At the PBE level, a (100)-oriented film of ordered Sn0.5Si0.5O2 (thickness ≈ 9 Å, indices referred to the ordered cell, Se substituted for the outermost O) shows an average nearest-neighbor distance of 1.907 Å, a z_max − z_min of the atomic positions of 11.14 Å and a distance from a substituted site to the nearest host atom in the film of 2.302 Å.